First-principles data

O-covered Mo(110) (0.50 ML, threefold sites, 2×1), surface Mo atom (bonded to 2 O and 10 Mo, and to Cl of the adsorbate; 1.1 Å below the adsorbate-free surface's top heavy atom; one of 2 alike) beside intact adsorbed TaCl5, coverage 0.89 per nm² by r2SCAN on r2SCAN+rVV10 geometries (remark: at best metastable, as a reacted form is lower) → Bader atomic charge q(Mo) in the electronic ground state 0.59 e, Bader charge of Mo with the core hole (hole charge included) 0.15 e